DFT-LDA gives Sn2Bi2STe4 [R3m] a volume of 30.9 A^3/atom.